First-principles data

Q: What does PBEsol on r²SCAN+rVV10 geometries give for an unsupported (110) nanosheet comprising 4 cationic layers of orthorhombic Pbcn-ZrO2 (indices for (a, b, c) = (5.0, 5.6, 5.2) Å, 2 H2O(ads) per 39 Å² on each side) (remark: not checked against measurements; the Pbcn crystal isn't quite a minimum; it may have no barrier to the lower form; only metastable)?
A: The energy measured from the monoclinic (P21/c) bulk and a reservoir of free H2O at 0 K is 146.2 meV per cation.

Task: estimate the r²SCAN+rVV10 result for an unsupported (111) nanosheet comprising 5 cationic layers of orthorhombic Pbcn-Hf0.5Zr0.5O2 (hkl relative to a 4.9 Å × 5.7 Å × 5.2 Å cell, alternating Hf and Zr cation planes, each surface covered with 2 H2O per 48 Å² cell) (remark: not checked against measurements).
Answer: energy measured from the monoclinic (P21/c) bulk and a reservoir of free H2O at 0 K 238.3 meV per cation and E(parent bulk) − E(monoclinic P21/c bulk) 131.9 meV per cation

Q: What does LDA on r²SCAN+rVV10 geometries give for a free-standing HfO2 slab (parent phase: monoclinic P21/c, orientation: (100), cation layers: 6) (surface loading of 1 H2O for every 27 Å² of each face) (remark: not checked against measurements)?
A: The energy measured from the monoclinic (P21/c) bulk and a reservoir of free H2O at 0 K is 198.8 meV per cation.